DFT results

Crystal & Symmetry & Theory & Remark & Result \\
\hline
Ca$_4$PtPb$_3$ & P4/mmm, tetragonal & r2SCAN & - & calculated VBM–CBM gap 0.0 eV \\
P63/mmc LiO(0001) on Pnma SrCaSn(100) & - & r2SCAN+rVV10 & - & interface separation energy 3.47 J m⁻²; minimum interfacial distance 2.12 Å; potential step due to the interface dipole -0.902 eV \\
ScPt$_3$(100) [Pm$\bar{3}$m] on top of NaCl(100) [Fm$\bar{3}$m] & - & r2SCAN+rVV10 & this method failed a lab check: work of separation & interface separation energy 0.852 J m⁻² \\
TeO$_3$ & R32, rhombohedral & r2SCAN+rVV10, without spin-orbit coupling, at 300 K & - & electron effective mass for density of states calculations 0.35 mₑ; hole DOS mass 12.82 mₑ \\
CdBr$_2$(0001) [P6$_3$mc] [4H polytype] on top of PtS$_2$(0001) [P$\bar{3}$m1], fit 2 & - & r2SCAN+rVV10 & - & interface separation energy 0.214 J m⁻²; minimum interfacial distance 3.45 Å; potential step due to the interface dipole -0.147 eV \\
Ti$_3$O(0001) [P$\bar{3}$1c] on top of AlSb(111)B [F$\bar{4}$3m] & - & r2SCAN+rVV10 with HSE06 band edges & this method failed a lab check: a barrier's change between two metals on one substrate & φ$_{Bn}$ 1.31 eV; φ$_{Bp}$ 0.247 eV \\
R-3c LaAlO3(10-14) on F-43m SiGe(110) & - & r2SCAN+rVV10 with HSE06 band edges & - & ΔE$_v$ (film relative to the substrate) -4.79 eV; ΔE$_c$ (film relative to the substrate) -0.552 eV \\
Pm-3m FeNi3(110) on Fm-3m MgO(100) & - & r2SCAN+rVV10 & - & minimum interfacial distance 2.15 Å; potential step due to the interface dipole 1.54 eV \\
In0.125Ga0.875As0.125Sb0.875/Al0.6875Ga0.3125Sb on GaSb(001) & - & HSE06+SOC & - & ΔE$_c$ (second layer relative to the first layer) 0.660 eV; ΔE$_v$ (first layer relative to the second layer) 0.272 eV; calculated band gap of the first layer 0.404 eV; calculated band gap of the second layer 1.34 eV \\
PtCoO$_2$(01$\bar{1}$2) [R$\bar{3}$m] on top of MoO$_3$(100) [Pnma] & - & r2SCAN+rVV10 with HSE06 band edges & this method failed a lab check: a barrier's change between two metals on one substrate & φ$_{Bn}$ 0.257 eV; φ$_{Bp}$ 2.95 eV \\
NiTi2Te6 & P-3m1 & r2SCAN & - & magnetic moment per atom 0.0 μB/atom \\
RbBr(110) [Fm$\bar{3}$m]/AlGa$_3$N$_4$(010) [Cm] [wurtzite (11-20)] interface & - & r2SCAN+rVV10 with HSE06 band edges & - & ΔE$_v$ (film relative to the substrate) -1.53 eV; ΔE$_c$ (film relative to the substrate) 0.0982 eV \\
Ba4PbTi3O12 & Pm & PBEsol & - & magnetic moment per atom 0.0 μB/atom \\
amorphous HfO$_{1.22}$N$_{0.52}$/GaN gate stack & - & r2SCAN with hybrid band edges & a learned potential made the glass; this method failed a lab check: barrier for electrons & conduction-edge offset (insulator relative to the semiconductor) 0.974 eV \\
ordered ZnTe$_{0.125}$Se$_{0.25}$S$_{0.625}$ & P$\bar{4}$2m, tetragonal & r2SCAN & - & crystallographic density D$_x$ 4.71 g/cm³; decomposition energy (negative if stable) 30 meV atom⁻¹; E$_{coh}$ 2.98 eV/atom \\
BiOCl(001) [P4/nmm]/BiOBr(001) [P4/nmm] interface & - & r2SCAN+rVV10 with HSE06 band edges & - & ΔE$_v$ (film relative to the substrate) -0.311 eV; ΔE$_c$ (film relative to the substrate) 0.257 eV \\
LiCa$_2$YHf$_3$ZrO$_{12}$ & P4$_1$, tetragonal & r2SCAN & - & in-plane strain for the best match to the Ge(001) substrate without symmetry breaking 0.9 %; minimal coincident interface area (MCIA) with Ge(001) at 2% tolerance 64 Å²; misfit strain ε on Ge(001) (optimal simple match with symmetry preserved) 0.9 %; in-plane strain for the best simple epitaxial match to the germanium (001) substrate 0.9 % \\
SrZr$_x$Hf$_{1-x}$O$_3$ (x = 0.5)/Ba$_{0.5}$Ca$_{0.5}$Sn$_{0.75}$Ti$_{0.25}$O$_3$ heterostructure, (001) orientation, at the in-plane lattice constant of Sr$_{0.5}$Pb$_{0.5}$SnO$_3$ & - & a dielectric-dependent hybrid+SOC & - & ΔE$_v$ (first layer relative to the second layer) -0.0344 eV; calculated band gap of the first layer 6.15 eV; calculated band gap of the second layer 4.76 eV \\
RuB$_2$(001) [Pmmn] on top of SnO$_2$(101) [P4$_2$/mnm] & - & r2SCAN+rVV10 with HSE06 band edges & this method failed a lab check: a barrier's change between two metals on one substrate & φ$_{Bn}$ -0.150 eV; φ$_{Bp}$ 3.00 eV \\
TiO$_2$(110) [P4$_2$/mnm]/InP(110) [F$\bar{4}$3m] interface & - & r2SCAN+rVV10 with HSE06 band edges & - & ΔE$_v$ (film relative to the substrate) -1.67 eV; ΔE$_c$ (film relative to the substrate) 0.324 eV \\
CrO$_2$(100) [P4$_2$/mnm] on top of NbSb$_2$(20$\bar{1}$) [C2/m] & - & r2SCAN+rVV10 & - & interface separation energy 1.78 J m⁻²; minimum interfacial distance 1.85 Å; CPD 1.73 eV \\
BP(110) [F$\bar{4}$3m] on top of SiC(100) [F$\bar{4}$3m], fit 2 & - & r2SCAN+rVV10 & - & minimum interfacial distance 1.58 Å; potential step due to the interface dipole -0.623 eV \\
KMgF$_3$(100) [Pm$\bar{3}$m] on top of TiO$_2$(112) [I4$_1$/amd] & - & r2SCAN+rVV10 & - & interface separation energy 0.659 J m⁻²; minimum interfacial distance 2.15 Å; potential step due to the interface dipole 0.411 eV \\
K$_3$P(0001) [P6$_3$/mmc]/Zn$_2$PN$_3$(100) [Cmc2$_1$] interface & - & r2SCAN+rVV10 with HSE06 band edges & - & ΔE$_v$ (film relative to the substrate) 1.61 eV; ΔE$_c$ (film relative to the substrate) -1.73 eV \\
Fm-3m LiCl(100) on Immm CsS(010), fit 3 & - & r2SCAN+rVV10 & - & interface separation energy 0.215 J m⁻²; minimum interfacial distance 2.46 Å; potential step due to the interface dipole 0.452 eV \\
W(110)/LaScO$_3$(100) stack & - & r2SCAN+rVV10 with HSE06 band edges & - & φ$_{Bn}$ 1.58 eV \\
Hf$_6$BSb$_2$ (21$\bar{3}$0) & P$\bar{6}$2m, hexagonal & r2SCAN & - & surface energy σ 1.8 J m⁻² \\
PbCl$_2$(100) [Pnma] on top of AlAs(100) [F$\bar{4}$3m] & - & r2SCAN+rVV10 & - & interface separation energy 1.10 J m⁻²; minimum interfacial distance 2.21 Å; potential step due to the interface dipole -0.343 eV \\
Al(100) [Fm$\bar{3}$m] on top of Sr$_3$Sn$_2$O$_7$(100) [Cmcm] & - & r2SCAN+rVV10 & - & minimum interfacial distance 1.85 Å; potential step due to the interface dipole 3.39 eV \\
Sb(0001)–1L-WSSe (Se side down) interface & - & r2SCAN+rVV10 & - & unrelaxed interfacial cleavage energy 0.251 J m⁻²; sheet-to-surface distance 3.59 Å; WF of the contact 4.18 eV; sheet-induced vacuum level shift 0.625 eV \\
P-62m CaAgAs(10-10) on F-43m GaSb(111)A & - & r2SCAN+rVV10 & - & interface separation energy 1.29 J m⁻²; minimum interfacial distance 2.44 Å; potential step due to the interface dipole -0.642 eV \\
MoO$_3$/MoSe$_2$ vdW heterojunction & - & HSE06 with r2SCAN's spin-orbit shift & unreliable, as it has next to no gap & calculated band gap of the bottom layer 1.79 eV; calculated band gap of the top layer 3.04 eV \\